Computed values

r2SCAN+U predicts that Sr2Cr2F10·H2O (Cmce) has a ΔE_hull of 0.0 meV/atom and a theoretical density of 3.93 g/cm3.